Computed values

According to DFT (LDA), LaH2F (space group P63mc, #186) (remark: doubtful: it includes the strain energy of another functional's geometry) has a mixing enthalpy with respect to P63/mmc LaF3 and P63/mmc LaH3 of 32.95 meV per atom.